Calculated properties

Formula, Case, Theory, Remark, Hf IAO charge (ground state) [e]
layer of (100)-oriented o-Hf0.5Zr0.5O2 with an amorphous SiO2 underlayer, Hf atom (bonded to 7 O at 1.93 to 2.26 Å; 2.7 Å from the defect's centre; 1.3 Å into the orthorhombic Hf0.5Zr0.5O2 from the interface) at interstitial H (charge +1; 4.0 Å into the orthorhombic Hf0.5Zr0.5O2 from the interface) in a stack, DFT-HSE06, one small model of the interface; the alloy is an ordered stand-in, 1.55
m-phase HfO2(001) on an amorphous SiO2 layer, Hf atom (bonded to 7 O at 2.00 to 2.22 Å; 2.6 Å from the defect's centre; 1.5 Å into the monoclinic HfO2 from the interface) at interstitial H (charge +1; 0.4 Å into the amorphous SiO2 from the interface) in a stack, DFT-HSE06, one small model of the interface, 1.57
HfO2 on Al2O3 (both amorphous), Hf atom (bonded to 6 O at 2.08 to 2.76 Å and 1 Al at 3.09 Å; 2.1 Å from the defect's centre; 0.4 Å into the amorphous HfO2 from the interface) at an O vacancy (charge -2; 0.5 Å into the amorphous Al2O3 from the interface) in a stack, DFT-HSE06, one small model of the interface, 1.16